- URuB4 [Cmmm], +3% uniaxial strain along [001]: MACE-MPA-0 (machine-learned potential) energy relative to the unstrained cell 10.54 meV/atom, uniaxial stress, positive in tension 11.90 GPa
- V3Cr5 [P4/mmm], -1% biaxial strain in the (110) plane: DFT-r2SCAN (remark: doubtful) energy relative to the unstrained cell 2.961 meV/atom
- Mg2TiO4 [Imma], -2.4% biaxial strain in the (010) plane, other dimensions held: PET-OMAD-S (machine-learned potential) energy relative to the unstrained cell 13.71 meV/atom, mean in-plane stress, positive in tension -8.899 GPa
- Sr4In2Zn6Sn3Ge5 [Fmm2], -1.5% biaxial strain in the (001) plane: PET-OMat-S (machine-learned potential) energy relative to the unstrained cell 2.207 meV/atom, mean in-plane stress, positive in tension -0.976 GPa
- W4Ru2CoCu [Amm2], +2% uniaxial strain along [001], other dimensions held: MACE-MPA-0 (machine-learned potential) energy relative to the unstrained cell 6.664 meV/atom, uniaxial stress, positive in tension 7.253 GPa
- NaCl-type InP, +1.6% uniaxial strain along [110]: PET-OMAD-S (machine-learned potential) energy relative to the unstrained cell 1.280 meV/atom, uniaxial stress, positive in tension 1.266 GPa
- hexagonal diamond Si [P63/mmc], +0.75% shear strain between [0001] and [1-100]: PET-OMat-S (machine-learned potential) energy relative to the unstrained cell 0.192 meV/atom, shear stress 0.406 GPa
- SnO2 [Fd-3m], +1.5% shear strain between [110] and [001]: rigid-ion Morse (force field) energy relative to the unstrained cell 0.783 meV/atom, shear stress 1.115 GPa
- C3Si [Pmma], +4.5% biaxial strain in the (001) plane, other dimensions held: DFT-r2SCAN energy relative to the unstrained cell 63.11 meV/atom, mean in-plane stress, positive in tension 25.62 GPa
- In2TeS [Ima2], +2.4% biaxial strain in the (001) plane: DFT-PBEsol energy relative to the unstrained cell 4.915 meV/atom, mean in-plane stress, positive in tension 1.151 GPa
- 51R-SiC [R3m], +2.4% uniaxial strain along [0001]: DFT-PBEsol energy relative to the unstrained cell 9.585 meV/atom, uniaxial stress, positive in tension 12.27 GPa
- Sr2Cu3O5 [Immm], +0.75% shear strain between [010] and [001]: PET-OMat-S (machine-learned potential) energy relative to the unstrained cell 0.182 meV/atom, shear stress 0.590 GPa
- NbCo4Pt [F-43m], +1.5% biaxial strain in the (001) plane: PET-OMat-S (machine-learned potential) energy relative to the unstrained cell 5.573 meV/atom, mean in-plane stress, positive in tension 4.609 GPa
- HgMg2Zn2SeTe4 [Cm], +2% biaxial strain in the (010) plane, other dimensions held: DFT-PBEsol energy relative to the unstrained cell 7.118 meV/atom, mean in-plane stress, positive in tension 1.881 GPa
- Ru2GeSi [P21], +1.2% biaxial strain in the (010) plane: PET-OMAD-S+D3(BJ) (machine-learned potential) energy relative to the unstrained cell 3.235 meV/atom, mean in-plane stress, positive in tension 3.284 GPa
- AuNi2InSn4 [P-3m1], -0.5% biaxial strain in the (11-20) plane: PET-MAD-S 1.6 (machine-learned potential) energy relative to the unstrained cell 0.447 meV/atom, mean in-plane stress, positive in tension -0.722 GPa